Compound & Symmetry & Case & Theory & Remark & Result \\
\hline
TiSeTe & P$\bar{6}$m2 & - & rev-vdW-DF2 & - & density of states N(E) averaged over approximately E$_F$ ± 0.4 eV 0.699 states/eV per atom \\
Zr2AlN & P63/mmc & C substituting for N, 1 in 8 & AM05 & - & density of states N(E) averaged over approximately E$_F$ ± 0.4 eV 0.376 states/eV per atom \\
TiMoS2Se2 & P-6m2 & neutral Mo-on-Ti antisite, 24-atom cell & r²SCAN & - & density of states N(E) averaged over approximately E$_F$ ± 0.4 eV 0.406 states/eV per atom \\
HfSeTe & - & niobium on the hafnium site in a sheet, 8.33% Nb-doped & PBEsol & - & density of states N(E) averaged over approximately E$_F$ ± 0.4 eV 0.297 states/eV per atom \\
CsCl-type TaMo & - & - & AM05 & doubtful & density of states N(E) averaged over approximately E$_F$ ± 0.4 eV 0.659 states/eV per atom \\
CuPt-type Ga$_2$AsSb & - & - & PBE & - & density of states N(E) averaged over approximately E$_F$ ± 0.4 eV 0.037 states/eV per atom \\
TaMoS4 & P-6m2 & - & r2SCAN+rVV10 & - & density of states N(E) averaged over approximately E$_F$ ± 0.4 eV 0.320 states/eV per atom \\
Ni$_4$GeSi$_3$ & Pm & neutral vacant silicon site (next to 6 Ni and 2 Si), calculated in a cell of 32 atoms & PBE & - & density of states N(E) averaged over approximately E$_F$ ± 0.4 eV 0.328 states/eV per atom \\
ThSiS & I4/mmm & P substituting for S, 1 in 10 & PBEsol & - & density of states N(E) averaged over approximately E$_F$ ± 0.4 eV 0.236 states/eV per atom \\
WSiC2 & P63mc & Sb substituting for Si, 1 in 8 & PBE & - & density of states N(E) averaged over approximately E$_F$ ± 0.4 eV 0.383 states/eV per atom \\
Ta$_2$WMo$_2$C$_5$ & P3m1 & iron on the tungsten site, site fraction 1/4 & vdW-DF-cx & - & density of states N(E) averaged over approximately E$_F$ ± 0.4 eV 0.378 states/eV per atom \\
CaF2-type NiSi$_2$ & - & - & SCAN & - & density of states N(E) averaged over approximately E$_F$ ± 0.4 eV 0.269 states/eV per atom \\
Ge$_2$SiC & P$\bar{4}$m2 & aluminum on the silicon site, site fraction 1/8 & GFN1-xTB (tight binding) & - & density of states N(E) averaged over approximately E$_F$ ± 0.4 eV 0.209 states/eV per atom \\
CoCu$_3$ & Cmcm & - & PBE & - & density of states N(E) averaged over approximately E$_F$ ± 0.4 eV 0.723 states/eV per atom; spin polarization near E$_F$ -55.94 %; largest single-site spin moment (m$_{max}$) 1.529 μ_B \\
Al$_4$TaNb$_3$Te$_{16}$ & - & free-standing 2D crystal & PBE & - & density of states N(E) averaged over approximately E$_F$ ± 0.4 eV 0.403 states/eV per atom \\
WMoN2 & Cmce & - & PBE & - & density of states N(E) averaged over approximately E$_F$ ± 0.4 eV 0.396 states/eV per atom \\
WTiSi4 & P-1 & - & PBEsol & - & density of states N(E) averaged over approximately E$_F$ ± 0.4 eV 0.337 states/eV per atom \\
Ta3NbW2C6 & P-62m & - & LDA & - & density of states N(E) averaged over approximately E$_F$ ± 0.4 eV 0.588 states/eV per atom; mixing energy relative to TaNbC$_2$ and TaWC$_2$ in the P$\bar{6}$m2 structure 11.75 meV atom⁻¹ \\
Mo$_3$VS$_6$Te$_2$ & P3m1 & phosphorus on the sulfur site (site 6 of 6), site fraction 1/18 & PBE+D3(BJ) & - & density of states N(E) averaged over approximately E$_F$ ± 0.4 eV 0.268 states/eV per atom; spin polarization near E$_F$ -20.03 %; total spin magnetic moment of the cell 2.672 μ_B; largest single-site spin moment (m$_{max}$) 0.774 μ_B \\
S-phase MgCuAl$_2$ & - & lithium on the magnesium site, site fraction 1/12 & r²SCAN & - & density of states N(E) averaged over approximately E$_F$ ± 0.4 eV 0.251 states/eV per atom \\
YNi4B & P6/mmm & Sc substituting for Y (18-fold site), 25% Sc & r²SCAN & - & density of states N(E) averaged over approximately E$_F$ ± 0.4 eV 0.535 states/eV per atom \\
rock-salt AlAs & Fm-3m & Si substituting for As, 1 in 27 & r²SCAN & doubtful & density of states N(E) averaged over approximately E$_F$ ± 0.4 eV 0.289 states/eV per atom \\
HfTi5C3N3 & Pm & neutral C vacancy (site 2 of 3), 24-atom cell & PBEsol & - & density of states N(E) averaged over approximately E$_F$ ± 0.4 eV 0.343 states/eV per atom \\
SnGeSi & P3m1 & aluminum on the tin site (next to 4 Ge), site fraction 1/8 & LDA & - & density of states N(E) averaged over approximately E$_F$ ± 0.4 eV 0.151 states/eV per atom \\